DFT results

formula	symmetry	system	functional	result
ordered AlP0.25Sb0.75	Pmm2, No. 25	+1% biaxial strain in the (001) plane	DFT (PBEsol)	longest Sb bond length in the first coordination shell 2.707 angstrom; perpendicular strain ε⊥ along the (001) normal -1.043 %
SbSBr	Pnma, No. 62	-	PBE+D3(BJ)	longest Sb bond length in the first coordination shell 2.942 angstrom